At the r2SCAN+D4 level, PBrCl<sub>8</sub> (Imm2) shows a calculated density of 2.00 g/cm³ and an energy relative to competing phases of 57 meV per atom.